First-principles data

We ran r2SCAN on the Nb1 P1 Zr1 (210) surface (space group Pnma, orthorhombic) and found that its electron work function is 3.89 eV.
When Bi4 In1 Te7 (space group P-3m1, trigonal) is calculated with PBEsol, the calculated VBM–CBM gap is 0.00 eV.